First-principles data

At the r2SCAN+rVV10//rev-vdW-DF2 level, AlH3Cl* + IrCl2* → AlH2Cl* + IrHCl2* on Ir(111) (remark: the same calculation in rev-vdW-DF2 missed its lab check; a bond is so stretched that an adsorbate may be little more than its pieces; the barrier may be far too high, as the path may not begin at the reactant's lowest pose; only an estimate, as no saddle converged) shows an activation barrier from the separately adsorbed reactants of 0.47 eV.
According to r2SCAN+rVV10//rev-vdW-DF2, the CH3C(C)C(CH2)CH3 + O → CH3C(C)C(CH)CH3 + OH reaction with all species adsorbed on Ru(0001) (remark: the same calculation in rev-vdW-DF2 missed its lab check) has an activation barrier from the separately adsorbed reactants of 1.53 eV.
At the optB88-vdW//rev-vdW-DF2 level, the reaction cyclo[C(CHCH2)CHCH(O)CHCHCH]* + O* → cyclo[C(CCH2)CHCH(O)CHCHCH]* + OH* on Mo(111) (remark: the same calculation in rev-vdW-DF2 missed its lab check) shows an activation barrier from the separately adsorbed reactants of 1.10 eV.